Computed values

## CH3CH(CH3)N adsorbed on Ni/Si-terminated NiSi(111)
r2SCAN+rVV10//rev-vdW-DF2 results
remark: the same calculation in rev-vdW-DF2 missed its lab check
energy of formation from CH4(g), NH3(g) and H2(g): 1.24 eV

## 3C-SiC, molybdenum replacing silicon (Mo_Si), net charge +2 e
HSE06 hybrid DFT results
remark: from a small supercell, whose images affect the defect strongly
Mo self-force constant (same in all directions): 34.9 eV/Å²

## cubic Al1 Rh1 (Pm-3m), free-standing 1.16 nm diameter [100] nanowire, 24 atoms per unit cell, composition Al12Rh12, T = 300 K, transport along the wire axis
PBEsol + non-self-consistent spin-orbit coupling on rescaled r2SCAN geometries results
remark: not checked against measurements
G_ball: 10.3 G₀
conductance per unit cross-section in the ballistic limit: 0.754 ×10¹⁵ S/m²
bulk-normalized ballistic conductance per area: 1.58
conductivity normalised by its bulk value at the same constant τ: 1.17

## gaseous CuEt, name: ethylcopper
ωB97M-V//ωB97X-D3(BJ) results
C 2p weight in the hole orbital created by vertical ionization: 42 %
Cu 4s weight in the hole orbital created by vertical ionization: 30 %
Cu 3d weight in the hole orbital created by vertical ionization: 18 %
H 1s weight in the hole orbital created by vertical ionization: 6 %
r_rms (ionized orbital, vertical ionization): 1.7 Å